Crystal & Case & Method & Remark & Result \\
\hline
AlN(101̄0) (bare) & band of the Al-N stretch of N bonded to Al and two C (mixed with the symmetric N-C stretch of CH3 bonded to N; one mode per cell) at the reacting site after the step SiMe3(NMe2) → SiMe3* + NMe2*, cell area 0.9 nm² & r2SCAN+rVV10 & not checked against measurements; the product may have lower forms & infrared band strength per cell for out-of-plane polarisation 3.6 km/mol \\
a-InGaZnO₄ (6.9 OH/nm²) & band of the symmetric Mo-O stretch of O bonded to Mo (one mode per cell) at the reacting site after the step O-H* + MoO2Cl2 → O-MoO2Cl* + HCl, cell area 1.2 nm² & PBEsol & not checked against measurements; one small patch, and a learned potential made the glass; the product may have lower forms; rough, from few k-points & absolute IR intensity A per cell (E ∥ surface, both directions summed) 23 km/mol \\